Y₂SbSe (R-3m, no. 166) was studied in mBEEF, where its density of states within about 0.2 eV of the Fermi energy equals 0.358 states/eV per atom and its mean Fermi velocity ⟨vF⟩ equals 6.947 10⁵ m/s.